First-principles data

Calculations on the reaction Si3H8* → SiH3SiH2* + SiH3* on Si-terminated MnP-type RhSi(011) (axes b < a < c) with rev-vdW-DF2 (remark: not checked against measurements; an adsorbate has partly split) yield a ΔE_rxn (species adsorbed separately) of -1.73 eV.